First-principles data

- CoNi2PtRu4 [P4/mmm]: PBEsol calculated density 12.88 g/cm^3, average nearest-neighbor distance 2.562 Å, lattice parameter along the a axis 3.669 Å, c 7.428 Å, average distance from the Ru site to its 12 nearest neighbors 2.605 Å